DFT results

BaSrPt2Ga2 [P-3m1, no. 164] / DFT-PBEsol (remark: without LO-TO splitting) / highest-frequency Γ mode without LO–TO splitting: 195 1/cm
MoPt4 [I4/m, no. 87], +1% biaxial strain in the (001) plane, other dimensions held / PET-OMat-S (machine-learned potential) (remark: without LO-TO splitting) / highest-frequency Γ mode without LO–TO splitting: 158 1/cm
GeSnS2Se2 [Cm] / rVV10 (remark: without LO-TO splitting) / highest-frequency Γ mode without LO–TO splitting: 299 1/cm
Rb2H2Se [C2/c, no. 15] / DFT-r2SCAN (remark: without LO-TO splitting) / highest-frequency Γ mode without LO–TO splitting: 4276 1/cm
Na3LuF6 [R3, no. 146] / DFT-PBEsol (remark: without LO-TO splitting) / highest-frequency Γ mode without LO–TO splitting: 467 1/cm
1T-titanium(IV) sulfide / DFT (LDA) (remark: without LO-TO splitting) / highest-frequency Γ mode without LO–TO splitting: 385 1/cm
ScZrP2 [R-3m, no. 166] / DFT-r2SCAN (remark: without LO-TO splitting) / highest-frequency Γ mode without LO–TO splitting: 357 1/cm
AgCuSi [P-6m2, no. 187] / SevenNet-0 (machine-learned potential) (remark: doubtful: it relaxed to a cell whose proportions differ from the given one's by over 8%; without LO-TO splitting) / highest-frequency Γ mode without LO–TO splitting: 284 1/cm